First-principles data

| Crystal | Symmetry | Case | Functional | Remark | Electron work function [eV] |
|---|---|---|---|---|---|
| V$_2$TiO$_5$(0 0 1) | No. 63 | 14.6 Å film | PBEsol | - | 3.8 |
| Mg$_2$PdAu$_6$(0 1 0) | No. 12 | 5.9 Å film | r²SCAN | - | 4.6 |
| NbNiAs(1 0 0) | No. 62 | 12.5 Å film | PBEsol | - | 4.9 |
| PdNi$_4$ | - | film, in (100) orientation,, about 7 Å thick ({211} on the underlying cubic axes), with Pt for the outermost Ni | PBEsol | - | 5.4 |
| CaIr2B2 | Fddd | (010) surface, 9.2 Å film | LDA | - | 4.7 |
| CoPd$_2$Al$_3$(1 0 1) | No. 123 | 11.1 Å film | r²SCAN | - | 4.3 |
| HfZrAg(1 0 0) | No. 129 | 7.7 Å film | HSE12 | - | 3.4 |
| HfCrFeAl(1 1 0) | No. 216 | 8.6 Å film | PBEsol | - | 4.4 |
| PdZrWSe$_6$ | - | antimony dopant on a selenium site (site 4 of 6) in a sheet, 1 in 18 | N12-SX | doubtful | 5.4 |
| Y4CuIn | P21/m | (010) surface, 13.9 Å film | PBEsol | - | 2.8 |
| Ag$_4$SbSe$_4$(1 1 0) | No. 12 | 11.0 Å film | HSE06 | - | 5.8 |
| Ti2NbSb | - | (110) film, about 10 Å thick (on the ordered crystal's own axes), with Bi for the outermost Sb | PBEsol | - | 4.2 |